First-principles data

Au cluster of 3 atoms on β-Si₃N₄(101̄0) carrying 4.5 NH₂/nm² and 4.5 NH/nm², unreacted with the surface
functional: r2SCAN+rVV10
remark: this method missed its lab check; may include a change of the surface itself
total energy difference, heaped or upright configuration minus flat-lying configuration: 0.77 eV

4-atom Cu cluster on H-covered Si(100)-(2×1), each dimer atom bearing one H, unreacted with the surface
functional: r2SCAN+rVV10
remark: this method missed its lab check; an atom lies within the surface; rests on an intact structure that is metastable against reacting with the surface; the flat form isn't level
total energy difference, heaped or upright configuration minus flat-lying configuration: 0.16 eV

Mn_2 cluster on 1L-MoSe₂, unreacted with the surface
functional: GGA-PBEsol
remark: the same calculation in r2SCAN+rVV10 missed its lab check; rests on an intact structure that is metastable against reacting with the surface
total energy difference, heaped or upright configuration minus flat-lying configuration: 0.22 eV

adsorbed Mn6 cluster on the basal plane of monolayer 1T-HfS₂, unreacted with the surface
functional: rev-vdW-DF2
remark: the same calculation in r2SCAN+rVV10 missed its lab check; the flat form isn't level
total energy difference, heaped or upright configuration minus flat-lying configuration: -0.40 eV

Nb_3 on θ-TaN(0001) terminated by 1 ML NH at the next N sites, unreacted with the surface
functional: GGA-PBEsol
remark: the same calculation in r2SCAN+rVV10 missed its lab check; rests on an intact structure that is metastable against reacting with the surface; an idealized termination
total energy difference, heaped or upright configuration minus flat-lying configuration: 0.41 eV

supported Zn_2 cluster on Ru(0001) with a quarter-monolayer (2×2) adlayer of hcp-site O, unreacted with the surface
functional: RPBE
remark: the same calculation in r2SCAN+rVV10 missed its lab check
total energy difference, heaped or upright configuration minus flat-lying configuration: 0.41 eV

supported In2 cluster on low-cristobalite SiO₂(101) covered with OSiMe3 at 2.4 groups/nm² and OH at 2.4 groups/nm², unreacted with the surface
functional: HSE06+D3(BJ)//r2SCAN+rVV10
remark: the same calculation in r2SCAN+rVV10 missed its lab check; may include a change of the surface itself; an atom lies within the surface; the flat form isn't level
total energy difference, heaped or upright configuration minus flat-lying configuration: 0.08 eV

a 4-atom Ti cluster on bare RuAl(110), unreacted with the surface
functional: r2SCAN+rVV10
remark: this method missed its lab check; the slab's magnetism may be an artefact
total energy difference, heaped or upright configuration minus flat-lying configuration: 3.01 eV

supported W_4 cluster on bare m-WO₃(001), unreacted with the surface
functional: r2SCAN+rVV10
remark: this method missed its lab check; may include a change of the surface itself; an atom lies within the surface; rests on an intact structure that is metastable against reacting with the surface
total energy difference, heaped or upright configuration minus flat-lying configuration: 0.33 eV

Bi5 cluster on Ir(111), unreacted with the surface
functional: GGA-PBEsol
remark: the same calculation in r2SCAN+rVV10 missed its lab check; a larger cell may hold a lower, longer shape
total energy difference, heaped or upright configuration minus flat-lying configuration: 2.96 eV

a 3-atom Bi cluster on monolayer 1T-SnS2, unreacted with the surface
functional: rev-vdW-DF2
remark: the same calculation in r2SCAN+rVV10 missed its lab check
total energy difference, heaped or upright configuration minus flat-lying configuration: 0.91 eV

W_3 cluster on the clean IrO₂(110) surface, unreacted with the surface
functional: GGA-PBEsol
remark: the same calculation in r2SCAN+rVV10 missed its lab check; may include a change of the surface itself; rests on an intact structure that is metastable against reacting with the surface; the thin slab distorts
total energy difference, heaped or upright configuration minus flat-lying configuration: 1.12 eV